Relaxed structures from a DFT study of the reaction SiH3* → SiH2* + H* (decomposition of an adsorbed fragment; the group's H moves to a surface Si atom that is two bonds from its site) at the two atoms of one dimer (Si-SiH3 and Si-H) on otherwise clean Si(001)-2×1, strained by +3.0% in its plane

They can include metastable forms and reference structures, such as a clean host or a free molecule. Learned potentials proposed many of the starting structures, and made any amorphous part.

A slab (H36Si113), relaxed in r2SCAN+rVV10 with the first 64 atoms held:
149
Lattice="15.836 0 0 0 15.836 0 0 0 25" pbc="T T F"
H 1.98 0.826 6
H 5.939 0.826 6
H 9.898 0.826 6
H 13.857 0.826 6
H 1.98 3.134 6
H 5.939 3.134 6
H 9.898 3.134 6
H 13.857 3.134 6
H 1.98 4.785 6
H 5.939 4.785 6
H 9.898 4.785 6
H 13.857 4.785 6
H 1.98 7.093 6
H 5.939 7.093 6
H 9.898 7.093 6
H 13.857 7.093 6
H 1.98 8.743 6
H 5.939 8.743 6
H 9.898 8.743 6
H 13.857 8.743 6
H 1.98 11.052 6
H 5.939 11.052 6
H 9.898 11.052 6
H 13.857 11.052 6
H 1.98 12.703 6
H 5.939 12.703 6
H 9.898 12.703 6
H 13.857 12.703 6
H 1.98 15.011 6
H 5.939 15.011 6
H 9.898 15.011 6
H 13.857 15.011 6
Si 1.98 1.98 6.942
Si 5.939 1.98 6.942
Si 9.898 1.98 6.942
Si 13.857 1.98 6.942
Si 1.98 5.939 6.942
Si 5.939 5.939 6.942
Si 9.898 5.939 6.942
Si 13.857 5.939 6.942
Si 1.98 9.898 6.942
Si 5.939 9.898 6.942
Si 9.898 9.898 6.942
Si 13.857 9.898 6.942
Si 1.98 13.857 6.942
Si 5.939 13.857 6.942
Si 9.898 13.857 6.942
Si 13.857 13.857 6.942
Si 0 1.98 8.273
Si 3.959 1.98 8.273
Si 7.918 1.98 8.273
Si 11.877 1.98 8.273
Si 0 5.939 8.273
Si 3.959 5.939 8.273
Si 7.918 5.939 8.273
Si 11.877 5.939 8.273
Si 0 9.898 8.273
Si 3.959 9.898 8.273
Si 7.918 9.898 8.273
Si 11.877 9.898 8.273
Si 0 13.857 8.273
Si 3.959 13.857 8.273
Si 7.918 13.857 8.273
Si 11.877 13.857 8.273
Si 4.006 0.002 9.606
Si 7.902 0.01 9.619
Si 11.908 0.011 9.624
Si 15.818 0 9.606
Si 11.922 3.943 9.577
Si 3.964 3.954 9.594
Si 7.871 3.954 9.585
Si 15.81 3.956 9.601
Si 3.989 7.926 9.582
Si 7.891 7.921 9.583
Si 11.945 7.929 9.576
Si 15.822 7.921 9.59
Si 3.976 11.871 9.616
Si 7.871 11.873 9.61
Si 11.875 11.87 9.618
Si 15.792 11.874 9.61
Si 9.904 3.937 10.776
Si 1.993 7.921 10.827
Si 9.931 7.957 10.771
Si 2 15.832 10.842
Si 9.903 0.032 10.897
Si 1.967 3.955 10.867
Si 9.858 11.849 10.881
Si 1.959 11.878 10.865
Si 5.959 0.001 11.044
Si 5.911 3.935 10.991
Si 13.853 3.937 11.006
Si 5.934 7.941 10.986
Si 13.885 7.924 11.007
Si 5.929 11.873 11.044
Si 13.826 11.881 11.026
Si 13.871 15.831 11.036
Si 9.976 5.944 11.927
Si 1.977 1.968 12.128
Si 1.985 5.961 12.117
Si 1.964 9.876 12.121
Si 1.973 13.863 12.131
Si 9.872 13.855 12.144
Si 9.859 2.055 12.198
Si 9.849 9.852 12.169
Si 5.913 5.939 12.286
Si 13.899 5.928 12.344
Si 5.911 1.99 12.428
Si 13.876 1.978 12.415
Si 5.955 9.884 12.425
Si 13.847 9.893 12.395
Si 5.92 13.854 12.427
Si 13.855 13.853 12.417
Si 8.084 5.955 13.258
Si 11.795 5.961 13.474
Si 3.824 1.864 13.637
Si 0.127 2.059 13.629
Si 0.116 5.844 13.601
Si 3.874 5.955 13.577
Si 11.753 9.816 13.614
Si 3.848 9.878 13.588
Si 0.096 9.984 13.611
Si 0.114 13.773 13.627
Si 8.014 13.765 13.643
Si 11.747 13.921 13.622
Si 3.826 13.964 13.638
Si 11.784 1.914 13.658
Si 7.971 2.096 13.715
Si 8.025 9.845 13.723
Si 2.936 3.925 14.271
Si 2.919 11.911 14.283
Si 10.841 11.86 14.333
Si 1.006 15.831 14.302
Si 8.873 0.01 14.372
Si 11.003 3.981 14.406
Si 0.812 7.913 14.374
Si 8.658 4.192 14.742
Si 8.664 7.703 14.744
Si 11.067 7.828 14.745
Si 3.161 7.911 14.733
Si 11.109 0 14.898
Si 8.627 11.835 14.917
Si 0.72 3.96 14.97
Si 0.702 11.874 14.97
Si 3.229 15.833 15.019
H 11.591 7.766 16.141
H 3.531 7.905 16.177
H 6.539 5.903 16.274
Si 8.031 5.95 16.28
H 8.492 5.932 17.698

A slab (H36Si113), relaxed in r2SCAN+rVV10 with the first 64 atoms held:
149
Lattice="15.836 0 0 0 15.836 0 0 0 25" pbc="T T F"
H 1.98 0.826 6
H 5.939 0.826 6
H 9.898 0.826 6
H 13.857 0.826 6
H 1.98 3.134 6
H 5.939 3.134 6
H 9.898 3.134 6
H 13.857 3.134 6
H 1.98 4.785 6
H 5.939 4.785 6
H 9.898 4.785 6
H 13.857 4.785 6
H 1.98 7.093 6
H 5.939 7.093 6
H 9.898 7.093 6
H 13.857 7.093 6
H 1.98 8.743 6
H 5.939 8.743 6
H 9.898 8.743 6
H 13.857 8.743 6
H 1.98 11.052 6
H 5.939 11.052 6
H 9.898 11.052 6
H 13.857 11.052 6
H 1.98 12.703 6
H 5.939 12.703 6
H 9.898 12.703 6
H 13.857 12.703 6
H 1.98 15.011 6
H 5.939 15.011 6
H 9.898 15.011 6
H 13.857 15.011 6
Si 1.98 1.98 6.942
Si 5.939 1.98 6.942
Si 9.898 1.98 6.942
Si 13.857 1.98 6.942
Si 1.98 5.939 6.942
Si 5.939 5.939 6.942
Si 9.898 5.939 6.942
Si 13.857 5.939 6.942
Si 1.98 9.898 6.942
Si 5.939 9.898 6.942
Si 9.898 9.898 6.942
Si 13.857 9.898 6.942
Si 1.98 13.857 6.942
Si 5.939 13.857 6.942
Si 9.898 13.857 6.942
Si 13.857 13.857 6.942
Si 0 1.98 8.273
Si 3.959 1.98 8.273
Si 7.918 1.98 8.273
Si 11.877 1.98 8.273
Si 0 5.939 8.273
Si 3.959 5.939 8.273
Si 7.918 5.939 8.273
Si 11.877 5.939 8.273
Si 0 9.898 8.273
Si 3.959 9.898 8.273
Si 7.918 9.898 8.273
Si 11.877 9.898 8.273
Si 0 13.857 8.273
Si 3.959 13.857 8.273
Si 7.918 13.857 8.273
Si 11.877 13.857 8.273
Si 4.015 0.003 9.603
Si 7.898 0.006 9.613
Si 11.893 0.011 9.625
Si 15.809 0.002 9.607
Si 11.925 3.945 9.578
Si 3.974 3.953 9.595
Si 7.883 3.953 9.593
Si 15.804 3.959 9.597
Si 3.994 7.926 9.583
Si 7.893 7.922 9.585
Si 11.942 7.929 9.578
Si 15.816 7.92 9.595
Si 3.982 11.873 9.615
Si 7.875 11.874 9.613
Si 11.875 11.869 9.619
Si 15.788 11.873 9.604
Si 2.003 0 10.822
Si 9.917 3.93 10.79
Si 1.966 3.961 10.846
Si 1.995 7.921 10.823
Si 9.93 7.943 10.775
Si 1.957 11.875 10.848
Si 9.884 0.038 10.895
Si 9.861 11.847 10.889
Si 5.961 0.007 11.048
Si 13.857 0.006 11.039
Si 5.918 3.937 11
Si 13.857 3.952 11.009
Si 5.936 7.939 10.989
Si 13.877 7.92 11.017
Si 13.83 11.872 11.026
Si 5.931 11.873 11.05
Si 9.991 5.94 11.941
Si 1.983 1.972 12.114
Si 1.981 5.954 12.116
Si 1.96 9.885 12.119
Si 1.979 13.864 12.115
Si 9.857 13.861 12.144
Si 9.858 2.034 12.197
Si 9.847 9.843 12.169
Si 5.929 5.942 12.301
Si 5.932 1.993 12.443
Si 13.856 1.993 12.42
Si 13.882 5.931 12.376
Si 5.956 9.879 12.431
Si 13.846 9.891 12.41
Si 5.928 13.859 12.434
Si 13.854 13.851 12.409
Si 8.103 5.948 13.27
Si 11.77 5.939 13.512
Si 3.827 1.865 13.633
Si 11.758 2.025 13.648
Si 0.123 2.066 13.618
Si 0.125 5.877 13.602
Si 3.873 5.974 13.583
Si 11.744 9.808 13.625
Si 3.842 9.859 13.593
Si 0.109 9.951 13.615
Si 0.116 13.776 13.619
Si 11.749 13.881 13.612
Si 3.824 13.967 13.636
Si 7.999 2.107 13.728
Si 8.025 9.826 13.729
Si 8.02 13.796 13.653
Si 1.014 0.001 14.327
Si 2.945 3.936 14.302
Si 2.933 11.901 14.318
Si 10.824 11.842 14.351
Si 8.725 0.024 14.587
Si 0.764 7.912 14.593
Si 11.018 0.029 14.66
Si 11.074 4.033 14.696
Si 8.681 4.206 14.771
Si 8.664 7.698 14.762
Si 11.071 7.825 14.761
Si 3.148 7.911 14.771
Si 0.725 3.972 14.92
Si 8.61 11.837 14.884
Si 0.71 11.867 14.92
Si 3.237 -0.001 15.016
H 6.482 5.939 16.225
H 11.593 7.791 16.159
H 3.617 7.909 16.186
Si 7.976 5.951 16.283
H 8.378 5.954 17.72

A slab (H36Si113), relaxed in r2SCAN+rVV10 with the first 64 atoms held:
149
Lattice="15.836 0 0 0 15.836 0 0 0 25" pbc="T T F"
H 1.98 0.826 6
H 5.939 0.826 6
H 9.898 0.826 6
H 13.857 0.826 6
H 1.98 3.134 6
H 5.939 3.134 6
H 9.898 3.134 6
H 13.857 3.134 6
H 1.98 4.785 6
H 5.939 4.785 6
H 9.898 4.785 6
H 13.857 4.785 6
H 1.98 7.093 6
H 5.939 7.093 6
H 9.898 7.093 6
H 13.857 7.093 6
H 1.98 8.743 6
H 5.939 8.743 6
H 9.898 8.743 6
H 13.857 8.743 6
H 1.98 11.052 6
H 5.939 11.052 6
H 9.898 11.052 6
H 13.857 11.052 6
H 1.98 12.703 6
H 5.939 12.703 6
H 9.898 12.703 6
H 13.857 12.703 6
H 1.98 15.011 6
H 5.939 15.011 6
H 9.898 15.011 6
H 13.857 15.011 6
Si 1.98 1.98 6.942
Si 5.939 1.98 6.942
Si 9.898 1.98 6.942
Si 13.857 1.98 6.942
Si 1.98 5.939 6.942
Si 5.939 5.939 6.942
Si 9.898 5.939 6.942
Si 13.857 5.939 6.942
Si 1.98 9.898 6.942
Si 5.939 9.898 6.942
Si 9.898 9.898 6.942
Si 13.857 9.898 6.942
Si 1.98 13.857 6.942
Si 5.939 13.857 6.942
Si 9.898 13.857 6.942
Si 13.857 13.857 6.942
Si 0 1.98 8.273
Si 3.959 1.98 8.273
Si 7.918 1.98 8.273
Si 11.877 1.98 8.273
Si 0 5.939 8.273
Si 3.959 5.939 8.273
Si 7.918 5.939 8.273
Si 11.877 5.939 8.273
Si 0 9.898 8.273
Si 3.959 9.898 8.273
Si 7.918 9.898 8.273
Si 11.877 9.898 8.273
Si 0 13.857 8.273
Si 3.959 13.857 8.273
Si 7.918 13.857 8.273
Si 11.877 13.857 8.273
Si 4.012 0.003 9.597
Si 7.91 0.006 9.624
Si 11.889 0.008 9.645
Si 15.814 0.001 9.605
Si 11.922 3.945 9.58
Si 3.971 3.953 9.591
Si 7.875 3.957 9.594
Si 15.796 3.955 9.587
Si 3.999 7.925 9.576
Si 7.889 7.923 9.582
Si 11.941 7.933 9.588
Si 15.831 7.921 9.592
Si 3.98 11.872 9.611
Si 7.876 11.871 9.615
Si 11.882 11.867 9.618
Si 15.781 11.876 9.594
Si 9.91 3.947 10.787
Si 1.957 3.957 10.825
Si 2.011 7.92 10.822
Si 9.921 7.956 10.785
Si 1.948 11.877 10.825
Si 2.006 15.834 10.824
Si 9.87 11.832 10.884
Si 5.958 0.007 11.033
Si 9.887 0.023 10.953
Si 13.871 -0.001 11.044
Si 5.91 3.945 11.008
Si 13.857 3.946 11.006
Si 5.933 7.936 10.985
Si 13.897 7.923 11.012
Si 13.836 11.875 11.025
Si 5.926 11.862 11.052
Si 9.986 5.949 11.938
Si 1.979 1.978 12.105
Si 1.999 5.94 12.101
Si 1.977 9.897 12.106
Si 1.976 13.856 12.107
Si 9.863 2.071 12.215
Si 9.855 9.853 12.173
Si 9.884 13.811 12.171
Si 5.905 5.953 12.316
Si 5.922 1.988 12.429
Si 13.88 1.991 12.416
Si 13.921 5.931 12.357
Si 5.934 9.861 12.437
Si 13.875 9.894 12.4
Si 13.87 13.845 12.415
Si 5.916 13.863 12.408
Si 8.091 5.965 13.263
Si 11.811 5.974 13.478
Si 3.821 1.876 13.623
Si 0.14 2.082 13.628
Si 0.153 5.837 13.611
Si 3.851 6.041 13.613
Si 3.823 9.79 13.622
Si 11.769 9.843 13.589
Si 0.132 9.995 13.625
Si 0.132 13.753 13.627
Si 7.998 13.809 13.623
Si 11.774 13.879 13.625
Si 3.821 13.955 13.623
Si 11.789 1.944 13.651
Si 7.977 2.101 13.726
Si 8.013 9.783 13.714
Si 8.898 0.023 14.313
Si 2.965 3.963 14.314
Si 1.016 7.917 14.315
Si 2.954 11.872 14.325
Si 1.006 15.833 14.326
Si 11 4.001 14.38
Si 11.026 11.855 14.494
Si 8.662 4.206 14.747
Si 11.106 7.85 14.741
Si 8.701 7.688 14.757
Si 8.669 11.821 14.783
Si 11.122 15.832 14.854
Si 0.743 3.964 14.987
Si 3.24 7.911 14.987
Si 0.73 11.873 14.991
Si 3.231 15.834 14.991
H 11.626 7.794 16.139
H 8.286 11.876 16.223
H 6.545 5.924 16.284
Si 8.038 5.955 16.294
H 8.5 5.936 17.712

A slab (H36Si113), relaxed in r2SCAN+rVV10 with the first 64 atoms held:
149
Lattice="15.836 0 0 0 15.836 0 0 0 25" pbc="T T F"
H 1.98 0.826 6
H 5.939 0.826 6
H 9.898 0.826 6
H 13.857 0.826 6
H 1.98 3.134 6
H 5.939 3.134 6
H 9.898 3.134 6
H 13.857 3.134 6
H 1.98 4.785 6
H 5.939 4.785 6
H 9.898 4.785 6
H 13.857 4.785 6
H 1.98 7.093 6
H 5.939 7.093 6
H 9.898 7.093 6
H 13.857 7.093 6
H 1.98 8.743 6
H 5.939 8.743 6
H 9.898 8.743 6
H 13.857 8.743 6
H 1.98 11.052 6
H 5.939 11.052 6
H 9.898 11.052 6
H 13.857 11.052 6
H 1.98 12.703 6
H 5.939 12.703 6
H 9.898 12.703 6
H 13.857 12.703 6
H 1.98 15.011 6
H 5.939 15.011 6
H 9.898 15.011 6
H 13.857 15.011 6
Si 1.98 1.98 6.942
Si 5.939 1.98 6.942
Si 9.898 1.98 6.942
Si 13.857 1.98 6.942
Si 1.98 5.939 6.942
Si 5.939 5.939 6.942
Si 9.898 5.939 6.942
Si 13.857 5.939 6.942
Si 1.98 9.898 6.942
Si 5.939 9.898 6.942
Si 9.898 9.898 6.942
Si 13.857 9.898 6.942
Si 1.98 13.857 6.942
Si 5.939 13.857 6.942
Si 9.898 13.857 6.942
Si 13.857 13.857 6.942
Si 0 1.98 8.273
Si 3.959 1.98 8.273
Si 7.918 1.98 8.273
Si 11.877 1.98 8.273
Si 0 5.939 8.273
Si 3.959 5.939 8.273
Si 7.918 5.939 8.273
Si 11.877 5.939 8.273
Si 0 9.898 8.273
Si 3.959 9.898 8.273
Si 7.918 9.898 8.273
Si 11.877 9.898 8.273
Si 0 13.857 8.273
Si 3.959 13.857 8.273
Si 7.918 13.857 8.273
Si 11.877 13.857 8.273
Si 4.015 0.004 9.601
Si 7.9 0.004 9.615
Si 11.89 0.008 9.636
Si 15.807 0.001 9.609
Si 11.922 3.946 9.579
Si 3.977 3.952 9.594
Si 7.88 3.956 9.598
Si 15.793 3.956 9.587
Si 4.003 7.925 9.578
Si 7.893 7.923 9.588
Si 11.939 7.933 9.589
Si 15.822 7.921 9.599
Si 3.982 11.873 9.612
Si 7.873 11.871 9.613
Si 11.883 11.867 9.614
Si 15.779 11.875 9.593
Si 2.004 0 10.822
Si 9.916 3.935 10.792
Si 1.956 3.959 10.82
Si 2.011 7.921 10.819
Si 9.923 7.953 10.792
Si 1.947 11.877 10.821
Si 9.879 0.024 10.915
Si 9.869 11.841 10.872
Si 5.96 0.009 11.043
Si 5.915 3.944 11.014
Si 13.857 3.955 11.009
Si 5.938 7.936 10.991
Si 13.885 7.924 11.026
Si 13.835 11.871 11.025
Si 13.859 0.003 11.051
Si 5.927 11.865 11.056
Si 9.995 5.942 11.951
Si 1.978 1.98 12.105
Si 1.998 5.94 12.101
Si 1.974 9.898 12.107
Si 9.875 13.834 12.143
Si 1.974 13.856 12.106
Si 9.863 2.035 12.204
Si 9.859 9.86 12.174
Si 5.919 5.951 12.324
Si 5.937 1.991 12.446
Si 13.864 2.001 12.424
Si 13.894 5.93 12.381
Si 5.94 9.866 12.44
Si 13.853 9.898 12.418
Si 13.857 13.841 12.417
Si 5.928 13.862 12.422
Si 8.104 5.951 13.277
Si 11.781 5.948 13.517
Si 3.824 1.879 13.624
Si 0.134 2.088 13.626
Si 0.145 5.84 13.609
Si 3.855 6.042 13.614
Si 3.825 9.79 13.622
Si 11.742 9.863 13.62
Si 0.123 9.996 13.625
Si 0.125 13.753 13.624
Si 8.022 13.816 13.632
Si 11.748 13.819 13.611
Si 3.822 13.957 13.623
Si 11.765 2.032 13.65
Si 8.006 2.104 13.738
Si 8.018 9.799 13.717
Si 1.003 0.001 14.329
Si 2.964 3.966 14.324
Si 1.015 7.918 14.326
Si 2.952 11.872 14.332
Si 8.758 0.021 14.573
Si 11.029 0.008 14.601
Si 11.08 4.04 14.7
Si 11.106 7.856 14.749
Si 11.062 11.841 14.724
Si 8.686 4.211 14.778
Si 8.697 7.697 14.764
Si 8.659 11.83 14.82
Si 3.226 0 14.986
Si 0.741 3.969 14.979
Si 3.241 7.912 14.986
Si 0.727 11.874 14.982
H 6.497 5.959 16.232
H 11.618 7.807 16.151
H 8.196 11.876 16.238
Si 7.989 5.965 16.29
H 8.4 5.968 17.725

A slab (H36Si113), relaxed in r2SCAN+rVV10 with the first 64 atoms held:
149
Lattice="15.836 0 0 0 15.836 0 0 0 25" pbc="T T F"
H 1.98 0.826 6
H 5.939 0.826 6
H 9.898 0.826 6
H 13.857 0.826 6
H 1.98 3.134 6
H 5.939 3.134 6
H 9.898 3.134 6
H 13.857 3.134 6
H 1.98 4.785 6
H 5.939 4.785 6
H 9.898 4.785 6
H 13.857 4.785 6
H 1.98 7.093 6
H 5.939 7.093 6
H 9.898 7.093 6
H 13.857 7.093 6
H 1.98 8.744 6
H 5.939 8.744 6
H 9.898 8.744 6
H 13.857 8.744 6
H 1.98 11.052 6
H 5.939 11.052 6
H 9.898 11.052 6
H 13.857 11.052 6
H 1.98 12.703 6
H 5.939 12.703 6
H 9.898 12.703 6
H 13.857 12.703 6
H 1.98 15.011 6
H 5.939 15.011 6
H 9.898 15.011 6
H 13.857 15.011 6
Si 1.98 1.98 6.943
Si 5.939 1.98 6.943
Si 9.898 1.98 6.943
Si 13.857 1.98 6.943
Si 1.98 5.939 6.943
Si 5.939 5.939 6.943
Si 9.898 5.939 6.943
Si 13.857 5.939 6.943
Si 1.98 9.898 6.943
Si 5.939 9.898 6.943
Si 9.898 9.898 6.943
Si 13.857 9.898 6.943
Si 1.98 13.857 6.943
Si 5.939 13.857 6.943
Si 9.898 13.857 6.943
Si 13.857 13.857 6.943
Si 0 1.98 8.273
Si 3.959 1.98 8.273
Si 7.918 1.98 8.273
Si 11.877 1.98 8.273
Si 0 5.939 8.273
Si 3.959 5.939 8.273
Si 7.918 5.939 8.273
Si 11.877 5.939 8.273
Si 0 9.898 8.273
Si 3.959 9.898 8.273
Si 7.918 9.898 8.273
Si 11.877 9.898 8.273
Si 0 13.857 8.273
Si 3.959 13.857 8.273
Si 7.918 13.857 8.273
Si 11.877 13.857 8.273
Si 15.809 -0.001 9.609
Si 3.98 3.964 9.613
Si 7.868 3.967 9.615
Si 11.872 3.969 9.621
Si 15.773 3.96 9.598
Si 4.009 7.91 9.582
Si 7.898 7.914 9.589
Si 11.948 7.907 9.582
Si 15.826 7.916 9.599
Si 3.971 11.884 9.593
Si 7.869 11.879 9.591
Si 11.918 11.891 9.579
Si 15.787 11.881 9.59
Si 4.018 15.834 9.604
Si 7.902 15.832 9.613
Si 11.905 15.826 9.625
Si 2.006 0.001 10.822
Si 1.944 3.959 10.822
Si 2.014 7.916 10.819
Si 9.936 7.895 10.78
Si 1.952 11.879 10.82
Si 9.901 11.902 10.78
Si 9.856 3.996 10.886
Si 9.895 15.803 10.888
Si 13.824 3.962 11.035
Si 5.946 7.899 11.001
Si 13.888 7.916 11.024
Si 5.909 11.89 11.009
Si 13.85 11.886 11.016
Si 5.967 15.829 11.049
Si 5.924 3.972 11.059
Si 13.864 15.83 11.05
Si 9.997 9.899 11.945
Si 1.973 1.98 12.108
Si 9.875 1.982 12.14
Si 1.975 5.938 12.106
Si 1.996 9.897 12.102
Si 1.974 13.857 12.106
Si 9.851 5.994 12.176
Si 9.875 13.804 12.177
Si 5.922 9.889 12.327
Si 5.931 1.979 12.431
Si 13.849 1.984 12.426
Si 13.857 5.944 12.419
Si 13.888 9.906 12.385
Si 5.936 13.84 12.442
Si 13.842 13.841 12.437
Si 5.944 5.964 12.455
Si 8.11 9.887 13.276
Si 11.769 9.907 13.518
Si 3.822 1.883 13.627
Si 11.741 1.908 13.632
Si 0.122 2.078 13.627
Si 8.025 2.063 13.647
Si 0.126 5.841 13.628
Si 3.823 6.043 13.624
Si 11.751 6.026 13.632
Si 3.855 9.798 13.614
Si 0.142 9.996 13.609
Si 0.124 13.752 13.625
Si 3.823 13.956 13.623
Si 8.027 6.009 13.736
Si 8.007 13.706 13.726
Si 11.727 13.839 13.653
Si 2.946 3.963 14.337
Si 1.013 7.92 14.33
Si 2.961 11.872 14.326
Si 1.001 15.833 14.334
Si 10.85 3.979 14.356
Si 8.887 15.807 14.375
Si 11.079 8.014 14.764
Si 8.672 8.136 14.77
Si 8.71 11.618 14.778
Si 11.116 11.81 14.762
Si 11.109 15.803 14.848
Si 8.637 4.003 14.891
Si 3.226 0 14.982
Si 0.72 3.959 14.985
Si 3.239 7.925 14.979
Si 0.737 11.869 14.973
H 11.605 8.052 16.161
H 6.481 9.9 16.205
H 11.617 11.735 16.166
Si 7.972 9.885 16.286
H 8.358 9.88 17.727
